r²SCAN gives AuTeU (space group Pnma) a volume of 27.5 Å³ per atom.
HSE06 predicts that CuF4K (space group I4/mcm) has a calculated least direct gap of 4.17 eV.
PBE predicts that BaBeHP (space group P3m1) has an energy of formation of -0.69 eV per atom.
r²SCAN gives Sr2ReO5 (space group C2/m) a density of 6.85 g/cm³, an energy above competing phases of 11 meV/atom, a cohesive energy of 5.77 eV/atom and a states at Fermi level of 0.19 per eV per atom.
r²SCAN+rVV10 gives AgKO2 (space group Pmmm) a volume of 15.2 Å³ per atom.
r²SCAN predicts that Au2Ga2In (space group P63/mmc) has a shear modulus of 23 GPa and a Young's modulus of 65 GPa.
r²SCAN predicts that Rh2O3(II)-type Al2O3 has a density of 4.07 g/cm³, an energy above competing phases of 101 meV/atom and a cohesive energy of 6.35 eV/atom. As measured, Al2O3 (hexagonal, R-3c) has a cohesive energy of 6.342 eV per atom (0 K). As measured, Al2O3 (α-Al2O3, R-3c) has a density of 3.986 g/cm³ (298 K, X-ray density).
r²SCAN gives NdS2Tl (space group R-3m) (remark: 4f levels left out) a calculated band gap of 1.88 eV.
r²SCAN gives MgNa2Tl6 (space group P63/mcm) an energy of formation of -0.06 eV per atom.
r²SCAN gives BaF6Hf (space group P42/mcm) a volume of 17.0 Å³ per atom.
r²SCAN predicts that Ba2O6PaTl (space group R-3) has a net moment of 0.00 μB per atom.
PBE predicts that F6KTa (space group Cmcm) has an energy of formation of -3.27 eV per atom.
r²SCAN+U+rVV10 gives CrI6Mn2 (space group Pnnm) a largest altermagnetic splitting of 0.38 eV, a mean altermagnetic splitting of 0.051 eV and a lead of the best altermagnetic order over the best other of 5.0 meV per magnetic atom.
r²SCAN gives As2CuMnSr (space group I-4m2) an energy of formation of -0.76 eV per atom.
HSE06 predicts that CuAs2P2Br (space group P-1) has a calculated band gap of 1.11 eV.
r²SCAN+U gives ScWO4 (space group Pmc21) a volume of 13.0 Å³ per atom.
r²SCAN+U gives Mg3O4V (space group Cmmm) an energy of formation of -2.81 eV per atom.
r²SCAN+U predicts that AuF6FeNa2 (space group I4/mmm) has an energy of formation of -2.15 eV per atom.
HSE06 gives Na4SrP2 (space group R-3m) a calculated band gap of 1.51 eV.
PBE gives IrK2LiO6 (space group Fm-3m) a volume of 13.4 Å³ per atom.
r²SCANh gives LiNaS (space group P213) a calculated band gap of 4.02 eV.
r²SCAN+U predicts that LiV2O4 (space group Imma) has a net moment of 0.00 μB per atom.
r²SCAN+U gives CaCrO3 (space group Pnma) a net moment of 0.00 μB per atom.
r²SCAN predicts that NdOs2P2 (space group I4/mmm) (remark: 4f levels left out) has a calculated band gap of 0.00 eV.